rev-vdW-DF2//r2SCAN+rVV10 run on bare cubic TaN(100), distorted, full inhibitor layer of aniline (bound by aniline → C6H6N* + ½ H2), 1.54 nm² cell, 3.9 molecules per nm² (remark: r2SCAN+rVV10 missed its lab check on layers' densities and losses; its electronic state is in doubt) finished: mean reaction energy per molecule = -1.71 eV
optB88-vdW//r2SCAN+rVV10 run on bare TiN(100), full inhibitor layer of 1-hexene (bound by BuCHCH2 → C6H11* + ½ H2), 1.78 nm² cell, 3.4 molecules per nm² (remark: r2SCAN+rVV10 missed its lab check on layers' densities and losses; its electronic state is in doubt; the full layer is unfavourable at 200 °C and 100 Pa; this layer may not form) finished: mean reaction energy per molecule = -0.62 eV
optB88-vdW//r2SCAN+rVV10 run on GaN(0001) with θ(OH) = 0.75 and θ(H2O) = 0.25 per top-layer Ga atom, full inhibitor layer of butanethiol (bound by BuSH + OH* → C4H9S* + H2O), 1.05 nm² cell, 2.9 molecules per nm² (remark: r2SCAN+rVV10 missed its lab check on layers' densities and losses; another form might fill its gaps; the slab has a lower form; this layer may not form) finished: mean reaction energy per molecule = -0.15 eV
r2SCAN+rVV10 run on a-HfO2 with a surface OH coverage of 6.7 per nm², full inhibitor layer of FC6H4NH2 (bound by FC6H4NH2 + OH* → C6H5NF* + H2O), 1.19 nm² cell, 3.3 molecules per nm² (remark: this method missed its lab check on layers' densities and losses; one patch of a glass that a learned potential made) finished: mean reaction energy per molecule = 0.17 eV
r2SCAN+rVV10 run on bare (0001) face of ruthenium, full inhibitor layer of imidazole (bound by imidazole → C3H3N2* + ½ H2), 1.57 nm² cell, 4.4 molecules per nm² (remark: this method missed its lab check on layers' densities and losses; this form may be reached only by further steps) finished: mean reaction energy per molecule = -1.27 eV
r2SCAN+rVV10 run on bare (111) face of rhodium, full inhibitor layer of butanethiol (bound by BuSH → C4H9S* + ½ H2), 0.99 nm² cell, 7.0 molecules per nm² (remark: this method missed its lab check on layers' densities and losses) finished: mean reaction energy per molecule = -1.84 eV
optB88-vdW//r2SCAN+rVV10 run on bare Cu(100), full inhibitor layer of butanethiol (bound by BuSH → C4H9S* + ½ H2), 1.01 nm² cell, 5.9 molecules per nm² (remark: r2SCAN+rVV10 missed its lab check on layers' densities and losses) finished: mean reaction energy per molecule = -1.60 eV
ωB97M-V//r2SCAN+rVV10 run on Si0.5Ge0.5(100) with OH on each dimer's Si and H on its Ge, on alternate sides of the row, full inhibitor layer of aniline (bound by aniline → C6H6N* + H*, opening a bond of the surface), 1.22 nm² cell, 3.3 molecules per nm² (remark: r2SCAN+rVV10 missed its lab check on layers' densities and losses; this layer may not form) finished: mean reaction energy per molecule = -0.81 eV
RPBE//r2SCAN+rVV10 run on bare (110) face of molybdenum, full inhibitor layer of 1-hexene (bound by BuCHCH2 → BuCHCH2*), 1.54 nm² cell, 3.3 molecules per nm² (remark: r2SCAN+rVV10 missed its lab check on layers' densities and losses; another form of the layer is likelier) finished: mean reaction energy per molecule = -0.37 eV
rev-vdW-DF2//r2SCAN+rVV10 run on bare (110) face of tungsten, full inhibitor layer of aniline (bound by aniline → C6H6N* + ½ H2), 1.48 nm² cell, 2.7 molecules per nm² (remark: r2SCAN+rVV10 missed its lab check on layers' densities and losses) finished: mean reaction energy per molecule = -2.38 eV